subsurface interstitial S under the stepped Ru(10-15) surface, 1.0 S atoms/nm², most stable site up to 2.15 Å deep; rev-vdW-DF2 (remark: this method missed its lab check on pure metals; a host atom moved far off its site; metastable, as a structure with a displaced host atom lies lower); absorption energy E_abs (S from gaseous H2S minus H2, negative values exothermic): 1.14 eV; ΔE relative to on-surface S: 4.05 eV